Simulation summary

GaAs:Ca (F-43m, N_Ca = 3.4×10²⁰ cm⁻³, 1.56% of Ga sites), neutral dopants arranged periodically, fixed undoped r2SCAN cell, without spin-orbit interaction / LAK on r2SCAN geometries (remark: not checked against measurements) / shift of the valence band maximum on doping, referenced to the host atomic cores 0.048 eV / valence-band-edge spectral weight after doping 89 % / VBM weight on Ca 2.2 % / ΔEC on doping (host-core aligned) 0.021 eV / Bloch character retained by the conduction band edge 94 % / calcium character of the conduction band edge 0.0 %
RhH(CO)4* dissociation into RhH(CO)3* and CO* on H-precovered Rh(111) (9.9 H/nm²), lateral cell area: 1.01 nm² / optB88-vdW//rev-vdW-DF2 (remark: the same calculation in rev-vdW-DF2 missed its lab check on clean surfaces' barriers; the clean surface was searched harder than the layer) / ΔETS relative to the clean surface (gas-phase reference for both) -0.01 eV
amorphous oxide of In and Ga in the atomic ratio 1:5, O atom (bonded to 3 Ga at 1.83 to 1.87 Å), quenched, defect-free, sample ID 8 / r2SCAN with semicore states (remark: such values missed their lab check; a learned potential made the glass) / ¹⁷O quadrupole coupling C_Q (eQV_zz/h) 5.59 MHz
α-cristobalite SiO2(101) with 4.9 single silanols per nm², band of the torsion of OH bonded to Zr (one mode per cell) at the reacting site after the step Zr-O-H* + HfCl4 → Zr-O-HfCl3* + HCl (earlier: ZrCl4 binds at O-H and loses Cl as HCl, then H2O replaces the grafted group's Cl with OH, releasing HCl (three times)), 1.6 nm² cell / r2SCAN+rVV10 (remark: such values missed their lab check in r2SCAN+rVV10; the product may have lower forms; less sure, as it couples to atoms that were held) / harmonic wavenumber 368 cm^-1 / harmonic band position after H → D exchange 294 cm^-1
C (Fd-3m), Co on C's site, charge -1, spin 1, about C3v symmetry, nucleus: C with 3 C at 1.49 to 1.52 Å and 1 Co at 1.76 Å, 1.76 Å from the atom with the most spin, mean of 3 alike / HSE06 hybrid DFT / carbon-13 contact hyperfine coupling 3.03 MHz / ¹³C anisotropic hyperfine parameter b (A∥ = a + 2b) 9.36 MHz / integrated spin magnetization in the atom's Voronoi volume 0.141 electrons / s-orbital spin population in the atom's PAW sphere 0.003 electrons / p-projected spin magnetization within the atom's PAW sphere 0.080 electrons
Pd2Si (P-62m), Cu_{i} defect / r2SCAN meta-GGA / q_Bader(Cu) 0.04 e / atomic magnetic moment of copper 0 Bohr magnetons / Ω_rel 13.4 Å³ / minimum Cu-Si distance 2.39 Å / minimum Cu-Pd distance 2.48 Å
free-standing ZrO2 slab (parent phase: non-polar orthorhombic Pbcn, orientation: (011), cation layers: 8), H2O adsorbed on both surfaces at 2 per 38 Å² each, indexed to lattice parameters 5.0, 5.6 and 5.2 Å / LDA on r2SCAN+rVV10 geometries (remark: the same calculation in r2SCAN+rVV10 missed its lab check; the Pbcn crystal isn't quite a minimum; the bare film is only metastable; it may have no barrier to the lower form; only metastable) / reaction energy per H2O taken up by the bare film (negative if exothermic) -1.727 eV
Pd_4/Si(100)-p(2×2), clean, asymmetric dimers, lowest-energy structure found, unreacted with the surface / r2SCAN+rVV10 (remark: this method missed its lab check; an atom lies within the surface; may include a change of the surface itself; includes the cost of raising sunken adatoms to the surface; the intact adatom is only metastable; rests on an intact structure that is metastable against reacting with the surface; the flat form isn't level) / adatom detachment energy (one atom, final state an isolated adatom) 0.68 eV
wurtzite AlN, Vac_{N}-Ge_{Al} associate, charge -3, spin 1/2, about Cs symmetry, nucleus: Al with 4 N at 1.81 to 1.94 Å, 3.27 Å from the atom with the most spin, mean of 2 alike / r2SCAN on HSE06 geometries / ²⁷Al nuclear quadrupole coupling constant (NQCC) -9.70 MHz / integrated spin magnetization in the atom's Voronoi volume -0.001 electrons
As2Se3 glass, reaction As-As + HF → As-F + H-As of one molecule with one As-As bond, at one 2.55 Å bond picked for a low transition state, with the attacked As bonded to 2 Se and 1 As, and the leaving As to 2 Se and 1 As at angles of 101° and 103° to the bond, with the molecule beside it, before it reacts / r2SCAN+rVV10 (remark: a learned potential made the glass) / net atomic charge on the attacked As (Bader) 0.37 e / leaving As Bader charge 0.38 e / AIM charge on the fluorine atom from the reactant molecule -0.80 e / net Bader charge on the transferring H 0.71 e
bare Pt(111), ordered monolayer of the phosphonic acid C4H11O3P (R-PO(OH)2 → RPO3H* + ½ H2, R = butyl), 5 molecules per nm², 1 per cell / optB88-vdW on rev-vdW-DF2 geometries (remark: this kind of calculation missed its lab check; such changes were mostly too negative; noisy by about 0.05 eV; includes a rearrangement of the surface) / coating-induced work function change -2.28 eV
the aqueous oxidation of the Ge-Si bond of GeH(SiH3)(OH)-SiH3 (a cluster model of SiGe) by H2O2 with HF, 3 further explicit waters, etchant at 1 mol/L, its parts already together, multistep oxidation / PBE0-D3(BJ)/SMD//B3LYP-D4 (remark: this method missed its lab check; the change with temperature is unreliable; ωB97M-V's barriers for Ge and SiGe are far above those from measured etch rates) / log10(k_Eyring/s⁻¹) per bond at 80 °C with 1 mol/L pre-associated etchant 0.1